{"formula": "CoFe2Se4", "sg": "C2/m", "xc": "PET-OMat-S (machine-learned potential)", "VRH shear modulus G [GPa]": 38.05, "Hill Young's modulus EH [GPa]": 97.09, "polycrystalline Poisson's ratio ν (Hill average)": 0.276, "polycrystalline P-wave velocity [km s⁻¹]": 4.167, "transverse wave speed cT in a polycrystalline solid [km s⁻¹]": 2.318, "Debye temperature from elastic constants [K]": 303.1}
{"formula": "Hf5Cr", "sg": "Cmmm", "xc": "r2SCAN", "density ρ [g/cm3]": 12.88, "average nearest-neighbor distance [Å]": 2.807, "lattice parameter a [Å]": 4.890, "lattice constant b [Å]": 15.11, "lattice parameter c [Å]": 3.296, "avg. 1NN shell distance (Hf site) [Å]": 3.155}
{"formula": "MoSTe", "sg": "P3m1", "xc": "BEEF-vdW", "average volume per atom [Å³/atom]": 22.8}
{"formula": "CsSrBi", "sg": "P4/nmm", "xc": "PBEsol", "Debye temperature from elastic constants [K]": 111.5}
{"formula": "CaOsCoC2", "sg": "I-4m2", "xc": "PBEsol", "remark": "without LO-TO splitting", "highest-frequency Γ mode without LO–TO splitting [1/cm]": 591}
{"formula": "Ga7P5Sb2", "sg": "R3m", "xc": "SevenNet-0 (machine-learned potential)", "frequency of the lowest Γ-point optical mode (negative values denote imaginary frequencies) [1/cm]": 25.52}
{"formula": "bcc Fe", "sg": "Im-3m", "measured": "bulk modulus 168 GPa (bcc)", "xc": "PBEsol", "K0 [GPa]": 227}
{"formula": "NbCd3", "sg": "Pm-3m", "xc": "WC", "K0 [GPa]": 112}
{"formula": "RuPb2", "sg": "P4/mmm", "xc": "LDA", "remark": "without LO-TO splitting", "highest-frequency Γ mode without LO–TO splitting [1/cm]": 146}
{"formula": "LuRhH6", "sg": "R-3m", "xc": "MS0", "average volume per atom [Å³/atom]": 7.7}
{"formula": "Hg4SrAs2", "sg": "R-3m", "case": "-2.4% [11-20] uniaxial strain", "xc": "HSE06", "computed band gap [eV]": 0.00}
{"formula": "AgAl3Bi2Se2", "sg": "P-4m2", "case": "external pressure of 2 GPa", "xc": "r2SCAN", "average volume per atom [Å³/atom]": 27.3}